First-principles data

At the r2SCAN level, BeGeN2 [Pna21, no. 33] (temperature: 300) shows a lattice thermal conductivity along the most conductive direction at 300 K (BTE, r2SCAN) of 69.04 W/(m·K), an isotopically pure average lattice thermal conductivity at 300 K (r2SCAN, BTE) of 79.95 W/(m·K), a four-phonon contribution to the total scattering rate of heat-carrying phonons at 300 K (BTE, r2SCAN) of 1.1 %, a κ-weighted median phonon MFP (r2SCAN, BTE, 300 K) of 305.3 nm, a BTE-calculated LTC along the a axis at 300 K using r2SCAN of 66.14 W/(m·K) and a lattice contribution to the thermal conductivity along b at 300 K (Boltzmann transport, r2SCAN meta-GGA) of 69.04 W/(m·K).